First-principles data

r²SCAN+rVV10 run on Ac2PmCs3Te6 in C2/m finished: nearest neighbours (Pm–Te) = 3.20 Å, nearest neighbours (Ac–Te) = 3.33 Å, nearest neighbours (Cs–Te) = 3.79 Å